Computed values

With HSE, we obtain for a missing Si atom (VSi) in 4H-SiC (4H polytype, charge -3, spin 1/2, on the quasi-cubic site of Si, about Cs symmetry, nucleus: C with 3 Si at 1.78 to 1.79 Å, 3.39 Å from the atom with the most spin) (remark: rough, as it's sensitive to the k-mesh) a smallest-magnitude principal component of the carbon-13 HFC tensor of 1.66 MHz, an A(¹³C) principal value (second largest in magnitude) of 1.78 MHz, a ¹³C hyperfine principal value A_zz (largest in magnitude) of 7.07 MHz and a core-polarization contribution to the ¹³C isotropic hyperfine coupling constant of -1.64 MHz.